Simulation summary

Crystal; Space group; Case; Method; Remark; Result
interstitial Al in amorphous SnO2; -; q = +3 e, Fermi level in mid-gap, arithmetic mean over the global-minimum sites of the cells; DFT (r2SCAN); "not checked against measurements; a learned potential made the glass"; "E_sol vs. bulk Al -7.88 eV; E_sol (ref. free Al atom) -11.47 eV"
dititanium nitride; P42/mnm, #136; bound C–vacancy pair, with the vacancy on the Ti site,, C neighbouring 6 Ti and 1 N, vacancy creation included, C dissolved from diamond, Ti removed to its elemental phase; r2SCAN+rVV10 on rescaled r2SCAN geometries; not checked against measurements; E_sol (no ZPE) 3.24 eV
platinum; Fm-3m, #225; vacancy-trapped nitrogen, N neighboring 4 Pt, incl. vacancy formation, μ_N from NH3 with H2 as product; RPBE on rescaled r2SCAN geometries; "not checked against measurements; run without spin, though r2SCAN would give the crystal moments; a site further from the vacancy may bind it more"; "E_sol (no ZPE) 3.57 eV; energy of dissolution (r2SCAN ZPVE included) 3.18 eV"
Si32P4O74 model of phosphosilicate glass with one phosphorus atom per eight silicon atoms; -; one N2 molecule, energetically preferred site in one glass model, centered 3.21 Å from the nearest atom of the unperturbed network, closest approach N–O at 3.08 Å; rev-vdW-DF2 on r2SCAN+rVV10 geometries; "not checked against measurements; the glass is a bond-switching model"; dissolution energy (referenced to the free gas, negative if favorable) -0.32 eV
organosilicate glass (SiCOH) with two methyl groups to three Si (modelled as Si27C18O45H54); -; one H2O molecule, at one cell's lowest site, centred 2.63 Å from the nearest atom of the undisturbed glass, closest contact H to O 2.05 Å; r2SCAN+rVV10; "not checked against measurements; the glass is a bond-switching model"; "dissolution energy (referenced to the free gas, negative if favorable) -0.54 eV; zero-point energy correction to the solution energy 0.08 eV"
an extra Li atom in amorphous MgAl2O4; -; charge +1, Fermi level at mid-gap, mean over cells' lowest sites; r2SCAN+rVV10 on r2SCAN geometries; "not checked against measurements; a learned potential made the glass"; "E_sol vs. bulk Li -2.07 eV; E_sol (ref. free Li atom) -3.69 eV"
nickel monoaluminide; Pm-3m, #221; bound Br–vacancy pair, with the vacancy on the Ni site,, Br coordination: 8 Al + 6 Ni, vacancy E_f included, Br ref.: HBr with H2 evolved, Ni ref.: pure element; PBEsol on rescaled r2SCAN geometries; not checked against measurements; "E_sol (no ZPE) 4.83 eV; energy of dissolution (r2SCAN ZPVE included) 4.83 eV"
tantalum(III) nitride; P-6m2, #187; bound O–vacancy pair, with the vacancy on the N site,, O coordination: 6 Ta + 8 N, vacancy E_f included, O ref.: H2O with H2 evolved, N ref.: pure element; r2SCAN+rVV10 on rescaled r2SCAN geometries; not checked against measurements; "E_sol (no ZPE) 1.81 eV; energy of dissolution (r2SCAN ZPVE included) 1.59 eV"
amorphous Si40C44H60 (SiC:H, [H] = 42 at.%); -; one Xe atom, energetically preferred site in one glass model, centered 2.22 Å from the nearest atom of the unperturbed network, closest approach Xe–H at 2.44 Å; rev-vdW-DF2 on r2SCAN+rVV10 geometries; "not checked against measurements; the glass is a bond-switching model"; dissolution energy (referenced to the free gas, negative if favorable) 0.66 eV
WC; P-6m2; Li on W's site, rich limits set by the pure elements or spontaneous vacancies, ignoring other compounds; optB86b-vdW on r2SCAN geometries; not checked against measurements; "dissolution energy of Li from bulk Li (W-rich) 4.24 eV; dissolution energy of Li from bulk Li (C-rich) 3.75 eV"
densified non-crystalline SiO2; -; one He atom, energetically preferred site in one glass model, centered 2.76 Å from the nearest atom of the unperturbed network, closest approach He–O at 2.78 Å; rev-vdW-DF2 on r2SCAN+rVV10 geometries; "not checked against measurements; the glass is a bond-switching model"; dissolution energy (referenced to the free gas, negative if favorable) -0.02 eV
RuTi; Pm-3m; Mo on Ru's site; optB86b-vdW on r2SCAN geometries; not checked against measurements; heat of solution of molybdenum (references: bulk Mo and bulk Ru) 0.85 eV
an extra Na atom in densified amorphous SiO2; -; charge +1, Fermi level at mid-gap, mean over cells' lowest sites; r2SCAN+rVV10 on r2SCAN geometries; "not checked against measurements; the glass is a bond-switching model"; "E_sol vs. bulk Na -2.08 eV; E_sol (ref. free Na atom) -3.21 eV"
TaC; Fm-3m; Co on Ta's site, rich limits set by the pure elements or spontaneous vacancies, ignoring other compounds; DFT (r2SCAN); not checked against measurements; "dissolution energy of Co from bulk Co (Ta-rich) 2.23 eV; dissolution energy of Co from bulk Co (C-rich) 1.60 eV"
elemental tantalum; Im-3m, #229; Mn_Ta; PBEsol on r2SCAN geometries; not checked against measurements; impurity formation energy of Mn with μ_Mn = E_bulk(Mn) 0.08 eV
an extra Mo atom in amorphous SiO2 with one OH group to six Si; -; charge +1, Fermi level at mid-gap, mean over cells' lowest sites; DD-PBE0 on r2SCAN geometries; "not checked against measurements; the glass is a bond-switching model; the glass settled further in some cells"; E_sol (ref. free Mo atom) -3.08 eV